r2SCAN+rVV10 run on AlInAuCuSe₄ (I4̄), (1 0 0) facet finished: E_surf = 0.71 J m-2